First-principles data

| crystal | space group | system | theory | result |
|---|---|---|---|---|
| Co5NiLi9Si5O20 | #7 | (010) face, on: cation | r²SCAN+U | E_ads (CO, metal/metalloid ion site) -1.52 eV; E_ads (H2O, metal/metalloid ion site) -0.80 eV; adsorption energy difference (CO minus H2O) at a metal or metalloid cation site -0.72 eV |
| Cu4O3 | #141 | (112) face, on: cation | DFT (r2SCAN) | E_ads (CO, metal/metalloid ion site) -1.49 eV; E_ads (H2O, metal/metalloid ion site) -1.40 eV; adsorption energy difference (CO minus H2O) at a metal or metalloid cation site -0.09 eV |
| Ti3Cu2O7 | #2 | (10-1) face, on: cation | DFT (r2SCAN) | E_ads (CO, metal/metalloid ion site) -0.91 eV; E_ads (H2O, metal/metalloid ion site) -0.86 eV; adsorption energy difference (CO minus H2O) at a metal or metalloid cation site -0.05 eV |
| Cu2Mn3As3O12 | #15 | (110) face, on: cation | r²SCAN+U | E_ads (CO, metal/metalloid ion site) -0.63 eV; E_ads (H2O, metal/metalloid ion site) -1.04 eV; adsorption energy difference (CO minus H2O) at a metal or metalloid cation site 0.41 eV |
| ilmenite-type TiCoO3 | - | (0001) face, on: cation | r²SCAN+U | E_ads (CO, metal/metalloid ion site) -0.87 eV; E_ads (H2O, metal/metalloid ion site) -0.94 eV; adsorption energy difference (CO minus H2O) at a metal or metalloid cation site 0.07 eV |
| Ti5Cu2O11 | #2 | (100) face, on: cation | r²SCAN+U | E_ads (CO, metal/metalloid ion site) -1.39 eV; E_ads (H2O, metal/metalloid ion site) -0.92 eV; adsorption energy difference (CO minus H2O) at a metal or metalloid cation site -0.47 eV |
| Cu2MgZrO4 | P2/m | (11-1) surface, on: cation | DFT (r2SCAN) | E_ads (CO, metal/metalloid ion site) -0.57 eV; E_ads (H2O, metal/metalloid ion site) -1.01 eV; adsorption energy difference (CO minus H2O) at a metal or metalloid cation site 0.44 eV |
| VCu3O4 | #15 | (10-1) face, on: cation | r²SCAN+U | E_ads (CO, metal/metalloid ion site) -1.52 eV; E_ads (H2O, metal/metalloid ion site) -1.01 eV; adsorption energy difference (CO minus H2O) at a metal or metalloid cation site -0.51 eV |
| OsCeBa2O6 | #225 | (101) face, on: cation | DFT (r2SCAN) | E_ads (CO, metal/metalloid ion site) -2.17 eV |
| IrCr2Cu3O6 | #12 | (13-1) face, on: cation | DFT (r2SCAN) | E_ads (CO, metal/metalloid ion site) -2.99 eV; E_ads (H2O, metal/metalloid ion site) -1.29 eV; adsorption energy difference (CO minus H2O) at a metal or metalloid cation site -1.70 eV |
| Mn2O5As | #58 | (110) face, on: cation | r²SCAN+U | E_ads (CO, metal/metalloid ion site) -0.34 eV; E_ads (H2O, metal/metalloid ion site) -0.89 eV; adsorption energy difference (CO minus H2O) at a metal or metalloid cation site 0.55 eV |
| Ti2O3 | #71 | (130) face, on: cation, u: Ti 3 | r²SCAN+U with 3 eV on Ti | E_ads (CO, metal/metalloid ion site) -0.67 eV |
| Pd8Ba8O23 | #2 | (011) face, on: cation | r²SCAN+U | E_ads (CO, metal/metalloid ion site) -0.32 eV; E_ads (H2O, metal/metalloid ion site) -1.00 eV; adsorption energy difference (CO minus H2O) at a metal or metalloid cation site 0.68 eV |
| IrCuO2 | #166 | (01-12) face, on: cation | DFT (r2SCAN) | E_ads (CO, metal/metalloid ion site) -2.87 eV; E_ads (H2O, metal/metalloid ion site) -1.26 eV; adsorption energy difference (CO minus H2O) at a metal or metalloid cation site -1.61 eV |
| MnNiCa3O6 | #167 | (11-20) face | r²SCAN+U | E_ads (CO, metal/metalloid ion site) -0.47 eV |